Computed values

* triclinic KMoTe2 [#2]: HSE06 calculated minimum vertical gap between the valence and conduction bands 1.16 eV
* Nb3Au [Pm-3n]: r²SCAN (remark: the magnetic order is undecided) magnetization M 0.17 μB/atom
* cubic Ac4FeAl3O12 [#229]: r²SCAN formation energy per atom -3.39 eV atom⁻¹
* triclinic Ga27As26N [#1]: r²SCAN formation energy per atom -0.43 eV atom⁻¹